Crystal & Case & Method & Remark & Infrared intensity (per cell, field normal to the surface) [km/mol] \\
\hline
bare Si(001)-2×1 & band of the rock of SiH3 bonded to Ge (2 modes per cell) at the reacting site after the step SiH4(g) → SiH3* + H* (at neighbouring atoms of two dimers in one row (bare Si and bare Ge)), lateral cell size 2.4 nm² & GGA-PBEsol & not checked against measurements; the product may have lower forms & 0.3 \\